DFT results

When monoclinic Al4AsN3 (space group Cm) is calculated with optB88-vdW, the formation energy is -1.1 eV/atom. We ran r2SCAN on trigonal Mo3WS7Se (space group P3m1) (remark: doubtful: it includes the strain energy of another functional's geometry) and found that its formation energy is -0.9 eV/atom. When BeCd4Zn3O8 (space group Pm) is calculated with MACE-MPA-0+D3(BJ) (machine-learned potential), the formation energy is -1.4 eV/atom. We ran r2SCAN+SOC on ThSi (space group P63/mmc) (started as wurtzite) and found that its formation energy is -0.3 eV/atom. In experiments on ThSi (Pnma), the formation enthalpy is -30.6 kcal/mol, or -0.663 eV/atom (298 K).